Computed values

TiSi2 in No. 70, one P atom captured by the Ti monovacancy, P surrounded by 7 Si and 4 Ti, one Si transferred from the Si to the Ti sublattice, including the cost of creating the vacancy, relative to P in gas-phase P2 and pure elemental Ti; r²SCAN (remark: not checked against measurements); solution energy E_sol excluding zero-point energy: 3.29 eV; heat of solution with zero-point correction: 3.32 eV
gas-phase dissociative electron attachment e⁻ + Ru(allyl)2(CO)2 → Ru(allyl)(CO)2⁻ + allyl; PBE0-D3(BJ)//ωB97X-D3(BJ) (remark: not checked against measurements); 0 K thermochemical threshold energy: 0.62 eV
β-Si3N4(0001) surface with 6.0 OH and 6.0 NH groups per nm², Cl atom (bonded to Hf; accepting an H bond from N, accepting an H bond from O; one of 4 alike) of intact adsorbed HfCl4, θ = 0.67 nm⁻²; PBEsol ΔSCF on r²SCAN+rVV10 geometries (remark: its lab check passed, but had no case like this; the surface is metastable, as it has a lower form; a bond of the surface opens); Cl 2p3/2 BE (vs. E_vac of the adsorbate-free surface, one-point calibration to experiment): 204.43 eV
a-InGaZnO4 obtained at a quenching rate of 3 K ps⁻¹, Ga atom (bonded to 4 O; 3.51 Å from the defect) at an O vacancy holding two H (charge +2; as one H on metal and a hydroxyl; the missing O was bonded to 1 In, 1 Ga and 2 Zn; nearest metals Ga at 1.9 Å, Zn at 2.1 Å, Zn at 2.5 Å, In at 2.6 Å and Ga at 3.5 Å); r²SCAN (remark: such values missed their lab check; a learned potential made the glass; includes a lasting rearrangement of the glass); ⁷¹Ga NMR quadrupolar coupling parameter C_Q: 8.9 MHz; ηQ: 0.48
H:Si0.5Ge0.5(100)-2×1 (two H per dimer, one on each atom), reaction Si-H* + Hf(NEtMe)4 → Si-Hf(NEtMe)3* + HNEtMe (ligand exchange on a hydrogen-ended surface), 1.22 nm² simulation cell; RPBE//r²SCAN+rVV10 (remark: not checked against measurements; a lower path may exist; one random arrangement of the alloy); activation energy from the adsorbed state: 0.72 eV; ΔETS with reactants at infinite separation as reference: 1.31 eV; energy barrier of the reverse surface reaction, from adsorbed products: -0.37 eV; overall reaction barrier, maximum energy rise from any state to a subsequent state, including product desorption: 1.68 eV
reaction cyclo[CH2CH2CH2CH2CH2CH2]* → cyclo[CH2CH2CH2CH2CH2CH]* + H* on Al-terminated γ-TiAl(110); optB88-vdW//rev-vdW-DF2 (remark: the same calculation in rev-vdW-DF2 missed its lab check); forward activation barrier from the adsorbed reactant: 1.56 eV; transition-state energy relative to the gas-phase reactant: 1.07 eV
CH3CHCH2(ads) on hex. MoSi2(10-11) (Si-term.); detailed balance with unit sticking on rev-vdW-DF2 (remark: this method missed its lab check on binding energies); log10 of the rate constant for desorption in s⁻¹ at 200 °C: 3.7; log10 of the rate constant for desorption in s⁻¹ at 300 °C: 6.1; log10 of the rate constant for desorption in s⁻¹ at 400 °C: 7.8
an isolated pair of neutral Se and Hf atoms, lowest electronic state found, relative to the separate atoms; scalar-relativistic Hartree-Fock (remark: not checked against measurements); interaction energy at a separation of 0.8 Å: 497.8 eV; interaction energy at a separation of 0.9 Å: 308.4 eV
aqueous reaction of water with the SiO2 model cluster Si(OH)3-OSiH3 that breaks the Si–O bond, associative pathway in pure water, 6 extra explicit H2O; ωB97M-V/SMD//B3LYP-D4 (remark: this method missed its lab check); maximum Gibbs energy rise from the reactants or any minimum to a later transition state at 25 °C: 78.0 kJ/mol; log10 of the Eyring rate constant per bond (s⁻¹) in pure water at 25 °C: -0.9
gas-phase dissociation Mg(thd)2 → Mg(thd) + thd, thd: 2,2,6,6-tetramethyl-3,5-heptanedionato; B2GP-PLYP-D3(BJ)//ωB97X-D3(BJ) (remark: not checked against measurements); bond dissociation energy at 0 K: 5.65 eV
ZnSe in F-43m, slip by 1/6[11-2] on (111), in the glide set, under 3% compressive strain along the plane's normal, counting the work against that constant stress; PBEsol on r²SCAN geometries (remark: not checked against measurements); γ_usf with in-plane atomic positions held fixed and relaxation along the plane normal: 862 mJ/m²; γ-surface energy at the full slip vector, atoms relaxed only perpendicular to the slip plane: 29.0 mJ/m²
amorphous oxide with a metal composition of In:Ga:Zn = 3:2:1, In atom (bonded to 5 O; 3.05 Å from the defect) at an O vacancy (charge 0; the missing O was bonded to 2 In and 1 Ga; nearest metals In at 1.7 Å, In at 1.8 Å, Ga at 2.4 Å, In at 3.0 Å and Ga at 3.4 Å); LAK on r²SCAN geometries (remark: such values missed their lab check, which had only other elements; a learned potential made the glass); C_Q(¹¹⁵In): 231 MHz
Mo in No. 229, freestanding 3 nm (100) film, 19-layer slab at 300 K, current in the [001] direction, from site projections within atomic spheres; r²SCAN; relative contribution of atomic layer 1 from the top to the ballistic conductance: 13.5 %; relative contribution of atomic layer 2 from the top to the ballistic conductance: 3.2 %; relative contribution of atomic layer 3 from the top to the ballistic conductance: 5.6 %; relative contribution of atomic layer 4 from the top to the ballistic conductance: 3.4 %; relative contribution of atomic layer 5 from the top to the ballistic conductance: 4.7 %; relative contribution of atomic layer 6 from the top to the ballistic conductance: 3.9 %
MgCl2 (bulk) in R-3m, etch reaction MgCl2(s) + 2 HCOOH(g) → Mg(HCOO)2(g) + 2 HCl(g); rev-vdW-DF2//r²SCAN+rVV10 (remark: only r2SCAN+rVV10 has a lab check's verdict); net reaction energy per atom removed: 1.97 eV
initially bare wurtzite ZnO(10-10), after adsorbing 6.0 HF per nm², removal of one surface atom as ZnF2(g), 1.34 nm² cell; RPBE//r²SCAN+rVV10 (remark: not checked against measurements; a rebuilt layer, which a real surface needn't reach; an upper bound); E_removal (easiest site found, any ligands from the surface): 2.09 eV
gas-phase reaction SnMe3Br → SnMe2Br + Me; a collision-limit estimate on r²SCAN-D4//PBE0-D3(BJ) (remark: not checked against measurements); upper limit of log10 k∞ (k∞ in s⁻¹) at 200 °C: -9.9; upper limit of log10 k∞ (k∞ in s⁻¹) at 300 °C: -4.9; upper limit of log10 k∞ (k∞ in s⁻¹) at 400 °C: -1.4
amorphous In-Ga-Zn oxide (In:Ga:Zn = 1:3:2), O atom (bonded to 1 In, 1 Ga and 2 Zn at 1.86 to 2.27 Å), defect-free, quenched sample 4; r²SCAN (remark: such values missed their lab check; a learned potential made the glass); C_Q (e²qQ/h) of ¹⁷O: -2.62 MHz; ηQ: 0.60
cubic GaAs, Ir-for-Ga substitution (IrGa); DD-RSH-CAM (remark: a charge may not be stable); highest stable charge q: 2 e; minimum stable charge q_min: -2 e
the reaction CHCCHCCCHCHO* → CHCCHCCCHCO* + H* on Ru(10-11); rev-vdW-DF2 (remark: not checked against measurements); energy change of the surface reaction, each species adsorbed on its own: -0.61 eV
ZrO2 in the polar orthorhombic Pca2_1 structure with Al replacing 6.25% and Ga replacing 6.25% of the cations, charge-balanced by vacancies on 3.12% of the O sites, stress-free, Zr28Al2Ga2O62 SQS supercell, one configuration; HSE06 (remark: not checked against measurements; the polar phase is strongly distorted); theoretical E_gap (counting any defect levels): 5.49 eV
the gas-phase dissociative electron attachment e⁻ + MgMe2 → MgMe⁻ + CH3; r²SCAN-D4//ωB97X-D3(BJ) (remark: not checked against measurements); 0 K thermochemical threshold energy: 1.70 eV
aqueous conversion of [Zn(H2PO4)2(H2O)3] (trigonal bipyramidal, singlet, ligand bound by 2 phosphoryl O, protonated at phosphoryl O ×4) to [Zn(H2PO4)2(H2O)4] (octahedral, singlet, ligand bound by 2 phosphoryl O, protonated at phosphoryl O ×4), balanced by liquid water; ligand, in any protonation state: phosphate; PBE0-D3(BJ)/SMD//B3LYP-D4 with no outer waters (remark: not checked against measurements); Gibbs energy change under standard-state conditions at 25 °C: 8.3 kJ/mol
gaseous PbMe⁺, singlet, cation of: methyllead; ωB97X-D3(BJ); Pb-C internuclear distance: 2.197 Å
amorphous oxide with a metal composition of In:Ga:Zn = 1:3:6, Zn atom (neighbours O at 1.95, 2.02, 2.13 and 2.32 Å; H at 1.62 Å; nearest metal Ga at 2.76 Å; 1.62 Å from the defect) at an O vacancy holding one H (charge -1; as H on metal; the missing O was bonded to 2 Ga and 1 Zn; nearest metals Ga at 1.8 Å, Zn at 2.0 Å, Ga at 2.4 Å, Zn at 2.5 Å and Zn at 3.1 Å); LAK ΔSCF on r²SCAN geometries (remark: not checked against measurements; a learned potential made the glass; it may ionize in a larger cell; metals trap two of the electrons, and in HSE06 such forms are almost never as stable as charge +1; without the cell's charged background, about 0.2 eV higher per unit of positive charge); Zn 2p XPS binding energy shift vs. the mean over Zn atoms in the defect-free film: -0.03 eV
the reaction Ru(Me-amd)2(CO)2* → Ru(CH3NC(CH3)NCH2)(Me-amd)(CO)2* + H* on Ru/Si-terminated CsCl-type RuSi(110), Me-amd: N,N'-dimethylacetamidinate; harmonic transition-state theory on optB88-vdW//rev-vdW-DF2 (remark: the same calculation in rev-vdW-DF2 missed its lab check on barriers; no saddle, and the path may rise further); log10 kf(200 °C) in s⁻¹: 6.5; log10 kf(300 °C) in s⁻¹: 7.6; log10 kf(400 °C) in s⁻¹: 8.3; log10 of the reverse rate constant in s⁻¹ at 300 °C, per site at unit coverages: -2.5; log10 γ at 300 °C, γ = reaction probability per gas-surface collision: -2.5
c-Si, Y at a substitutional site (YSi), charge 0, spin 1/2, about C1 symmetry, nucleus: Si with 3 Si at 2.30 to 2.34 Å and 1 Y at 2.70 Å, 5.12 Å from the atom with the most spin; DD-PBE0 on HSE06 geometries (remark: sensitive to the k-mesh; the isotropic part lacks core polarization); isotropic hyperfine constant a(²⁹Si): -20.5 MHz; b(²⁹Si) (A∥ = a + 2b): -12.3 MHz
cubic BAs in No. 216, C interstitial (C(i)), atoms exchanged with reservoirs of the pure elements; rev-vdW-DF2 with HSE06 band edges (remark: a lower state may be missing; not checked against measurements); defect formation energy E^f for a mid-gap Fermi level: 5.48 eV; energetically most favorable charge state, Fermi level halfway between VBM and CBM: 0.00 e
baddeleyite-type HfO2, C-for-O substitution (CO), charge -1, spin 1/2, on the O site with 4 Hf at a mean 2.20 Å, about C1 symmetry, nucleus: O with 4 Hf at 2.13 to 2.27 Å, 2.66 Å from the atom with the most spin; r²SCAN on HSE06 geometries (remark: this charge is never the stable one; in a test radical the isotropic part was over 25% off the all-electron value); isotropic ¹⁷O HFCC: -8.90 MHz; ¹⁷O anisotropic HFCC A_aniso (A∥ = A_iso + 2A_aniso): -4.50 MHz
clean bixbyite In2O3(111) surface, Cl atom (in Cl3Hf; bonded to Hf; Cl-Hf 2.37 Å) of the adsorbed product of the step HfCl4 → HfCl3* + Cl*, θ = 0.56 nm⁻²; r²SCAN ΔSCF on r²SCAN+rVV10 geometries (remark: its lab check passed, but had no case like this; the product may have lower forms); Cl 2p3/2 BE (vs. E_vac of the adsorbate-free surface, one-point calibration to experiment): 203.06 eV
gas-phase dissociative electron attachment e⁻ + Mo(NtBu)2(OH) → Mo(NtBu)2⁻ + OH; PBE0-D3(BJ)//ωB97X-D3(BJ) (remark: not checked against measurements); 0 K thermochemical threshold energy: 3.41 eV
alpha-GaN, Ru-for-Ga substitution (RuGa), charge +1, atom: Ga with 4 N at 1.93 to 1.98 Å, 3.2 Å from the defect; r²SCAN ΔSCF (remark: such values missed their lab check, which had only other elements); Ga 2p core-level shift relative to the perfect crystal: 0.39 eV; initial-state contribution to the Ga 2p core-level shift relative to the perfect crystal: 0.47 eV; ΔEB(Ga 2p) due to final-state effects (vs. the pristine host): -0.08 eV
C6H5O3⁻ binding to [Ru(H2O)6]³⁺ in water to give [Ru(C6H5O3)(H2O)4]²⁺ with release of 2 H2O, ligand, in any protonation state: maltolate; r²SCAN-D4/SMD//B3LYP-D4 with no outer waters (remark: the same calculation in ωB97M-V/SMD missed its lab check; the method's mean absolute error on like measurements is 8.8 log units); log10 K_assoc at T = 25 °C: 32.2